Calculated properties

crystal & system & method & remark & result \\
\hline
partially F-substituted Si(100)-(2×1):Br (one Br per dimer atom, 1.7 Br nm⁻² exchanged for F) & reaction Br(surface) + 1/2 F2(g) → F(surface) + 1/2 Br2(g), 1.18 nm² surface cell & rev-vdW-DF2//r²SCAN+rVV10 & r2SCAN+rVV10 missed its lab check on metals & integral reaction energy at this coverage, averaged from zero coverage -2.41 eV \\
initially bare α-Al2O3(1-102) with 0.8 × 10¹⁴ O atoms/cm² each replaced by 2 Cl & reaction O(surface) + Cl2(g) → 2 Cl(surface) + 1/2 O2(g), 1.22 nm² surface cell & HSE06//r²SCAN+rVV10 & not checked against measurements & integral reaction energy at this coverage, averaged from zero coverage -0.24 eV \\
GeO2(110) (rutile, initially clean) following 1:2 O-to-Cl exchange of 1.9 O/nm² & reaction O(surface) + Cl2(g) → 2 Cl(surface) + 1/2 O2(g), 1.07 nm² surface cell & RPBE//r²SCAN+rVV10 & not checked against measurements; sensitive to the slab's thickness & integral reaction energy at this coverage, averaged from zero coverage 0.13 eV \\
O-covered Au(111) at a coverage of 20.6 O atoms/nm², starting from the clean surface & reaction 1/2 O2(g) → O(surface), 0.87 nm² surface cell & r²SCAN+rVV10 & this method missed its lab check; a rebuilt layer, which a real surface needn't reach & integral reaction energy at this coverage, averaged from zero coverage -0.18 eV; incremental reaction energy, averaged from 13.7 per nm² up to this coverage -0.26 eV \\
hexagonal 4H-SiC(11-20), initially bare, with Cl adsorbed at 18.6 per nm² & reaction Cl(g) → Cl(surface), 1.07 nm² surface cell & r²SCAN+rVV10 & this method missed its lab check on metals; a rebuilt layer, which a real surface needn't reach & integral reaction energy at this coverage, averaged from zero coverage -2.89 eV \\
ZrN(100) slab, initially bare, with Br surface coverage of 4.8 atoms per square nanometre & reaction HBr(g) → Br(surface) + 1/2 H2(g), 0.84 nm² surface cell & RPBE//r²SCAN+rVV10 & not checked against measurements & integral reaction energy at this coverage, averaged from zero coverage -1.79 eV \\
GaN(10-10), with one OH on each top Ga and one H on each top N, after replacing 4.1 OH per nm² by Cl & reaction OH(surface) + 1/2 Cl2(g) → Cl(surface) + 1/2 O2(g) + 1/2 H2(g), 0.99 nm² cell & rev-vdW-DF2//r²SCAN+rVV10 & not checked against measurements & integral reaction energy at this coverage, averaged from zero coverage 1.09 eV \\
rearranged form of bare C54-TiSi2(001), after adsorbing 0.6 S per nm² & reaction S(g) → S(surface), 1.57 nm² cell & r²SCAN+rVV10 & not checked against measurements; a rebuilt layer, which a real surface needn't reach & integral reaction energy at this coverage, averaged from zero coverage -5.43 eV \\
tetragonal SrTiO3(001) (SrO termination), clean at the outset, after O→Br exchange of 0.8 O per nm² with 2 Br per O removed & reaction O(surface) + Br2(g) → 2 Br(surface) + 1/2 O2(g), 1.21 nm² surface cell & HSE06//r²SCAN+rVV10 & not checked against measurements & integral reaction energy at this coverage, averaged from zero coverage -2.31 eV \\
initially bare rutile TiO2(110), after replacing 7.8 O per nm² by S & reaction O(surface) + H2S(g) → S(surface) + H2O(g), 1.15 nm² surface cell & rev-vdW-DF2//r²SCAN+rVV10 & not checked against measurements; sensitive to the slab's thickness & integral reaction energy at this coverage, averaged from zero coverage 0.61 eV; incremental reaction energy, averaged from 5.2 per nm² up to this coverage 0.57 eV \\
initially bare α-quartz SiO2(0001), closed by siloxane bridges, after replacing 2.8 O per nm² by 2 Cl each & reaction O(surface) + 2 HCl(g) → 2 Cl(surface) + H2O(g), 1.44 nm² cell & rev-vdW-DF2//r²SCAN+rVV10 & not checked against measurements; a rebuilt layer, which a real surface needn't reach & integral reaction energy at this coverage, averaged from zero coverage -0.51 eV; incremental reaction energy, averaged from 1.4 per nm² up to this coverage -0.96 eV \\
initially bare Nb(110), after adsorbing 13.0 N per nm² & reaction NH3(g) → N(surface) + 3/2 H2(g), 0.92 nm² cell & r²SCAN+rVV10 & this method missed its lab check; a rebuilt layer, which a real surface needn't reach & integral reaction energy at this coverage, averaged from zero coverage -1.88 eV \\
partially Br-substituted Ge(100)-(2×1):H (one H per dimer atom, 1.6 H nm⁻² exchanged for Br) & reaction H(surface) + 1/2 Br2(g) → Br(surface) + 1/2 H2(g), 1.28 nm² surface cell & RPBE//r²SCAN+rVV10 & r2SCAN+rVV10 missed its lab check on metals & integral reaction energy at this coverage, averaged from zero coverage -1.20 eV \\